DFT results

With PBEsol, we obtain for substitutional Sb on the Mg site in β-NaFeO2-type MgSiN₂ (1 in every 8 substituted) a total spin moment per cell of 1 Bohr magnetons and a largest on-site spin moment of 0.193 Bohr magnetons.

Calculations on substitutional vanadium on the Mo site in hexagonal AlMoNbC (P6₃mc) (1 in every 8 substituted) with r2SCAN yield a ΔE_sub of -0.79 eV.